{"compound": "S10SrY11Zn2", "space_group": "P21/m", "method": "DFT-r2SCAN", "ΔEf [eV per atom]": -1.9}